Computed values

SrPtZn2 (R3m, rhombohedral) was studied in DFT-r2SCAN, where its main component Vzz of the EFG tensor at Pt equals 26.0 ×10²¹ V/m² and its Pt-site field-gradient asymmetry parameter equals 0.00. Within DFT-r2SCAN, BaPdPtAl2 (P4/nmm, tetragonal) is found to have a main component Vzz of the EFG tensor at Ba of 0.26 ×10²¹ V/m², a Ba NQCC (absolute value) of 1.51 MHz and a highest Ba NQR frequency of 0.755 MHz. Within DFT-r2SCAN, Mn3Pd3Pt2 (Cmmm) is found to have a main component Vzz of the EFG tensor at Pt of 5.83 ×10²¹ V/m² and a Pt-site field-gradient asymmetry parameter of 0.85. Na2Au2SeS (Amm2, orthorhombic) was studied in DFT-r2SCAN, where its main component Vzz of the EFG tensor at Au equals -53.1 ×10²¹ V/m², its Au-site field-gradient asymmetry parameter equals 0.23, its Au NQCC (absolute value) equals 702 MHz and its highest Au NQR frequency equals 354 MHz. Within DFT-r2SCAN, Hf6Os7Al16 (Fm-3m, cubic) is found to have a main component Vzz of the EFG tensor at Hf of 24.0 ×10²¹ V/m², a Hf NQCC (absolute value) of 1956 MHz and a highest Hf NQR frequency of 419 MHz. Within r²SCAN+rVV10, C5H6AuCl2N11 (P-1, triclinic) is found to have a main component Vzz of the EFG tensor at Au of 25.2 ×10²¹ V/m², an Au-site field-gradient asymmetry parameter of 0.99, an Au NQCC (absolute value) of 333 MHz and a highest Au NQR frequency of 192 MHz. Within DFT-r2SCAN, La8Co4Au (C2/m, monoclinic) is found to have a main component Vzz of the EFG tensor at Au of -47.6 ×10²¹ V/m², an Au-site field-gradient asymmetry parameter of 0.34, an Au NQCC (absolute value) of 629 MHz and a highest Au NQR frequency of 320 MHz. Within DFT-r2SCAN, RbNa2AuO2 (Pnnm, orthorhombic) is found to have a main component Vzz of the EFG tensor at Au of -56.0 ×10²¹ V/m², an Au-site field-gradient asymmetry parameter of 0.00, an Au NQCC (absolute value) of 741 MHz and a highest Au NQR frequency of 371 MHz. Within DFT-r2SCAN, YHfIrO6 (P-31c, trigonal) is found to have a main component Vzz of the EFG tensor at Ir of 21.2 ×10²¹ V/m², an Ir-site field-gradient asymmetry parameter of 0.20, an Ir NQCC (absolute value) of 418 MHz and a highest Ir NQR frequency of 211 MHz. Within DFT-r2SCAN, Y2CoIr3 (R-3m, rhombohedral) is found to have a main component Vzz of the EFG tensor at Ir of -23.8 ×10²¹ V/m², an Ir-site field-gradient asymmetry parameter of 0.71, an Ir NQCC (absolute value) of 469 MHz and a highest Ir NQR frequency of 253 MHz. AuCrGeSe3 (Cmcm, orthorhombic) was studied in DFT-r2SCAN, where its main component Vzz of the EFG tensor at Au equals -35.8 ×10²¹ V/m², its Au-site field-gradient asymmetry parameter equals 0.12, its Au NQCC (absolute value) equals 473 MHz and its highest Au NQR frequency equals 237 MHz. Ba6Pt2Zn (P-31m) was studied in DFT-r2SCAN, where its main component Vzz of the EFG tensor at Zn equals 0.27 ×10²¹ V/m², its Zn-site field-gradient asymmetry parameter equals 0.00, its Zn NQCC (absolute value) equals 0.800 MHz and its highest Zn NQR frequency equals 0.240 MHz. Within DFT-r2SCAN, Pt2AgIn2 (P4/mbm, tetragonal) is found to have a main component Vzz of the EFG tensor at Pt of -7.94 ×10²¹ V/m² and a Pt-site field-gradient asymmetry parameter of 0.31. Sr2IrIn3 (P6_3/mmc, hexagonal) was studied in DFT-r2SCAN, where its main component Vzz of the EFG tensor at Ir equals -3.70 ×10²¹ V/m² and its Ir-site field-gradient asymmetry parameter equals 0.00. CePtSi (I4_1md, tetragonal) was studied in DFT-r2SCAN, where its main component Vzz of the EFG tensor at Pt equals 45.5 ×10²¹ V/m² and its Pt-site field-gradient asymmetry parameter equals 0.01. Zr2IrSi (Amm2) was studied in DFT-r2SCAN, where its main component Vzz of the EFG tensor at Ir equals 20.5 ×10²¹ V/m², its Ir-site field-gradient asymmetry parameter equals 0.50, its Ir NQCC (absolute value) equals 404 MHz, its highest Ir NQR frequency equals 210 MHz and its main component Vzz of the EFG tensor at Si equals -0.41 ×10²¹ V/m². Within r²SCAN+rVV10, Ba4PdP (C2/m) is found to have a main component Vzz of the EFG tensor at P of 0.85 ×10²¹ V/m² and a P-site field-gradient asymmetry parameter of 0.72. Within DFT-r2SCAN, BaPd2PtGa4 (R-3m, rhombohedral) is found to have a main component Vzz of the EFG tensor at Pt of -1.74 ×10²¹ V/m² and a Pt-site field-gradient asymmetry parameter of 0.00. Within DFT-r2SCAN, CuAuZn2 (Pmmn, orthorhombic) is found to have a main component Vzz of the EFG tensor at Au of -2.53 ×10²¹ V/m² and an Au-site field-gradient asymmetry parameter of 0.05. Nb3Ir2In3 (P-62m, hexagonal) was studied in DFT-r2SCAN, where its main component Vzz of the EFG tensor at Ir equals -3.10 ×10²¹ V/m² and its Ir-site field-gradient asymmetry parameter equals 0.00. Within DFT-r2SCAN, Nb2Rh3Pt (Cmmm) is found to have a main component Vzz of the EFG tensor at Pt of 5.55 ×10²¹ V/m² and a Pt-site field-gradient asymmetry parameter of 0.22. Y2Ir4Ge3Si (P-4m2, tetragonal) was studied in DFT-r2SCAN, where its main component Vzz of the EFG tensor at Si equals -1.52 ×10²¹ V/m². SrPtZnGa (R3m, rhombohedral) was studied in DFT-r2SCAN, where its main component Vzz of the EFG tensor at Pt equals 26.0 ×10²¹ V/m² and its Pt-site field-gradient asymmetry parameter equals 0.00. Ca2Pd3AuSi4 (P-4m2, tetragonal) was studied in DFT-r2SCAN, where its main component Vzz of the EFG tensor at Au equals 0.53 ×10²¹ V/m² and its Au-site field-gradient asymmetry parameter equals 0.00.